Computed values

compound; symmetry; system; theory; remark; result
ZrTi4Se10; #164; neutral point defect V_Ti (site 1 of 2), 45-atom cell; LDA; -; density of states within about 0.4 eV of the Fermi level 0.447 states/eV per atom
TaNb15; #65; neutral point defect O_i, 32-atom cell, Nb-rich; MACE-MPA-0 (machine-learned potential); -; defect formation energy -3.00 eV
Cd5ZnS6; #157; point defect N_S (site 1 of 3), 1 in 18; r2SCAN; doubtful; "net spin moment of the cell 0.251 μB; largest spin moment on one atom 0.087 μB"
YAgAl2; #12; neutral point defect V_Y (16-fold site), 36-atom cell; rev-vdW-DF2; -; density of states within about 0.4 eV of the Fermi level 0.493 states/eV per atom
Zn2HgIn3P3S3; #8; -; HSE06; -; "density 5.000 g/cm³; mean distance to the nearest neighbour 2.436 Å; lattice constant a 7.077 Å; lattice constant b 12.27 Å; lattice constant c 7.026 Å; β of the conventional cell 109.6 °"
TlCuTiSe3; P21/m; -; r2SCAN; -; mean distance from Tl to its 6 nearest neighbours 3.310 Å
MgPd8; #139; -; PBEsol; -; "elastic constant C33 228.2 GPa; elastic constant C44 91.44 GPa; Poisson's ratio (Hill average) 0.344; longitudinal speed of sound in a polycrystal 4.897 km/s; transverse speed of sound in a polycrystal 2.387 km/s; elastic Debye temperature 326.3 K"
Ta4Co3Ir3Al6; Fmm2; -; SOGGA; -; "density of states within about 0.4 eV of the Fermi level 0.831 states/eV per atom; spin polarisation near the Fermi level -3.26 %; largest spin moment on one atom 0.662 μB"